First-principles data

Compound	Symmetry	System	Method	Remark	Result
Ru2Al3	I4/mmm	Bi migration by the vacancy mechanism, on Al's site, paired with a vacancy of Al	r2SCAN	not checked against measurements	binding energy of the solute–vacancy pair (positive values mean binding) 0.91 eV
6-layer WS<sub>2</sub> in the AbA–BcB–CaC–AbA–CaC–BcB stacking order (bottom to top)	-	stacking order: bottom → top, anions: uppercase	LDA	not checked against measurements; the LDA lacks long-range dispersion	binding energy per pair of adjacent layers 12.10 meV/Å^2
(101) surface of α-cristobalite SiO<sub>2</sub> with 4.9 Q³ silanols/nm²	-	band of the O-H stretch of weakly hydrogen-bonded OH bonded to Si (the higher in wavenumber of 2 such; 2 modes per cell) at the reacting site before the step O-HfCl3* + O → O-HfOCl2* + Cl (earlier: HfCl4 binds at O-H and loses Cl as HCl), slab model with a cell area of 1.6 nm²	rev-vdW-DF2	not checked against measurements	IR intensity per cell from the dynamic dipole normal to the surface 75 km/mol
reaction Rh(EtCp)(chd)* → Rh(EtCp)* + chd* on Rh(111) precovered with 5.7 NH per nm²	-	1.57 nm² cell, chd: 1,3-cyclohexadiene	RPBE//rev-vdW-DF2	the path may rise further; a lower path may have been missed; only an estimate, as no saddle converged; the reactant is unbound in this method, so this means little	transition-state energy relative to the adsorbed reactant 1.83 eV
Cu-site Ge in amorphous Cu<sub>50</sub>Zr<sub>50</sub>	-	avg. over sites	RPBE on r2SCAN geometries	the same calculation in r2SCAN missed its lab check; a learned potential made the glass; some hops end in hardly any well; only 2 sites gave a value; sites were chosen for an easy hop of the host's atom	relative activation energy for vacancy hopping vs Cu (barrier difference less binding) -0.11 eV
gaseous SbH2(NiPr2)	-	name: (diisopropylamido)dihydridoantimony	ωB97M-V//ωB97X-D3(BJ)	the ion is at best metastable	E(cation, optimized) − E(cation, neutral geometry) -0.51 eV
HfSiO4	I41/amd	Ti on Hf's site next to Y on Hf's site, charge -1	r2SCAN	-	mean Bader charge on 4 O atoms at 3.4 Å from the defect centre -1.48 e; q<sub>Bader</sub>(O) for one atom 3.8 Å from the defect center -1.45 e; q<sub>Bader</sub>(O) for one atom 4.0 Å from the defect center -1.50 e
MoOCl<sub>4</sub> + CH<sub>3</sub>SH → MoO(CH<sub>3</sub>S)Cl<sub>3</sub> + HCl (gas-phase protonolysis)	-	-	transition-state theory with Eckart tunneling on ωB97M-V//ωB97X-D3(BJ)	this method missed its lab check on rates	common logarithm of the limiting high-pressure reaction probability per collision at 100 °C -7.6; common logarithm of the limiting high-pressure reaction probability per collision at 200 °C -7.1; common logarithm of the limiting high-pressure reaction probability per collision at 300 °C -6.8; common logarithm of the limiting high-pressure reaction probability per collision at 400 °C -6.5